DFT results

- amorphous InGaZnO4 of low density (4.75 g/cm³), O atom (bonded to 2 Ga and 1 Zn; 3.17 Å from the defect) at an O vacancy holding two H (charge +2; as one H on metal and a hydroxyl; the missing O was bonded to 1 In, 1 Ga and 1 Zn; nearest metals Ga at 1.8 Å, In at 2.1 Å, Zn at 2.6 Å, Ga at 3.1 Å and Zn at 3.8 Å): LAK on r2SCAN geometries (remark: such values missed their lab check; a learned potential made the glass) quadrupole coupling C_Q of ¹⁷O 4.40 MHz
- MeSO3H adsorbed on α-cristobalite SiO2(101) with 2.4 OSiMe3 and 2.4 OH per nm², coverage 0.61 per nm², intact: rev-vdW-DF2//r2SCAN+rVV10 (remark: not checked against measurements; distant slab atoms move, so it may depend on the cell's size; one of several forms of this termination) adsorption energy (negative if bound) -0.73 eV
- organosilicate glass (SiCOH) with one methyl group to each Si (modelled as Si22C22O33H66), reaction Si-O + H2 → Si-H + H-O of one molecule with one Si-O bond, mean over 3 typical bonds: r2SCAN on r2SCAN+rVV10 geometries (remark: barely checked against measurements; the glass is a bond-switching model; probably about 0.2 eV too low, to judge by coupled cluster on molecules) transition-state energy (relative to the free gas and the empty glass) 2.77 eV, activation barrier (from the molecule's lowest state beside the bond) 2.63 eV
- ZrSiO4 (I41/amd), N substitutional on O, charge 0, spin 1/2, about Cs symmetry, nucleus: Zr with 7 O at 2.12 to 2.30 Å and 1 N at 2.19 Å, 2.19 Å from the atom with the most spin: HSE (remark: the isotropic part is numerically unsure by about 3 MHz; the isotropic part lacks core polarization) isotropic ⁹¹Zr hyperfine coupling a 14.0 MHz
- free pair of neutral arsenic and strontium atoms, lowest-energy electronic solution found, vs. two non-interacting atoms: scalar-relativistic ωB97M-V (remark: not checked against measurements) interaction energy (1.3 Å apart) 48.67 eV, interaction energy (1.4 Å apart) 32.86 eV, interaction energy (1.5 Å apart) 22.31 eV, interaction energy (1.6 Å apart) 15.24 eV, interaction energy (1.8 Å apart) 6.913 eV, interaction energy (2 Å apart) 2.679 eV
- 4H-SiC, complex of a C vacancy defect and a Si-on-C antisite, 4H polytype, charge +1, spin 1/2, on the quasi-cubic site of C and the quasi-cubic site of C, about C1 symmetry, nucleus: C with 4 Si at 1.86 to 1.91 Å, 4.96 Å from the atom with the most spin: r2SCAN on HSE06 geometries (remark: in a test radical the isotropic part was over 25% off the all-electron value) isotropic ¹³C hyperfine coupling a 31.2 MHz, axial ¹³C hyperfine coupling b (A∥ = a + 2b) 4.52 MHz
- nitrided SiO2 film on the Si(001) substrate, O atom (bonded to 2 Si at 1.62 to 1.63 Å with an angle of 123°; 2.0 Å into the amorphous SiO2 from the interface) in a stack: r2SCAN ΔSCF on HSE06 geometries (remark: atoms' shifts narrowly missed their lab check; one small model of the interface) core-level O 1s binding-energy shift (relative to the mean line inside the amorphous SiO2) -0.21 eV
- gas-phase dissociation InMe3(OH2) → InMe2(OH2) + CH3: ωB97M-V//ωB97X-D3(BJ) (remark: not checked against measurements) bond dissociation energy at 0 K 2.83 eV
- hexagonal InN, interstitial Fe atom: r2SCAN with HSE06 band edges (remark: a lower state may be missing; a further charge may be stable; this method missed its lab check) lowest stable charge 1 e
- gaseous MoCp(CO)3⁺, singlet, cation of: tricarbonyl(cyclopentadienyl)molybdenum: r2SCAN-D4//ωB97X-D3(BJ) electronic energy of the triplet relative to the singlet 0.18 eV
- loss of one H atom from adsorbed AlHCl to the Ru(0001) surface, leaving AlCl* and H*: harmonic transition-state theory on r2SCAN+rVV10//rev-vdW-DF2 (remark: the same calculation in rev-vdW-DF2 missed its lab check on barriers) log10 of the backward rate constant in s⁻¹ (300 °C, per site at unit coverages) 12.6
- rutile TiO2 with 1 Zr for Ti in 16 formula units, stress-free, space group Fmm2, the ideal rutile cell's axes a ≤ b: GGA-PBEsol (remark: not checked against measurements; functionals disagree on whether it's polar; undoped rutile TiO2 comes out much too soft; includes local shifts around the defects) mean polar displacement of Ti along a 0.000 Å, mean polar displacement of Ti along b 0.000 Å, mean polar displacement of Ti along c 0.048 Å